Calculated properties

formula; case; functional; remark; net Rh atom uptake per ALD cycle at 400 °C [atoms/nm²]
thermal atomic layer deposition of Rh on Rh(100) using (MeCp)Rh(chd) followed by O3; doses: 10 Pa for 2 s then 100 Pa for 10 s, with 5 s purges, chd: 1,3-cyclohexadiene; a mean-field microkinetic model on RPBE//rev-vdW-DF2 (worse than guessing on published processes); "this model missed its lab check; the model has no sink for the precursor's carbon, so any that stays limits growth; saturation is unsure, as dense layers rebuild the surface; etching; that may be false, as this functional puts deposition too far uphill; the outcome rests on a by-product's vapour pressure, which is very unsure; etching may be this functional's error"; -2.5